DFT results

Compound	Space group	Case	Theory	Lowest optical phonon at the zone centre (negative if imaginary) [cm⁻¹]
trigonal Y3AsBi2	P-3m1, No. 164	on the lattice of Y3PBi2	PBEsol	75.47